First-principles data

1. Li3Ti2Ni2O8 (C2/m), Co substituting for Ni (site 1 of 2), 1 in 4: BLYP calculated gap between filled and empty levels 0.000 eV